Computed values

With DFT-HSE06, we obtain for a substitutional Mn impurity at the Ga site adjacent to a substitutional Zn impurity at the Ga site (Mn_Ga–Zn_Ga) in wurtzite GaN (space group No. 186) (charge -1, spin 2, about Cs symmetry, nucleus: Mn with 4 N at 1.89 to 2.01 Å, part of the defect and with the most spin) (remark: not checked against measurements; the sign means little, as η is near 1) a ⁵⁵Mn quadrupole coupling constant C_Q of 47.6 MHz and an asymmetry of the EFG tensor of 0.99.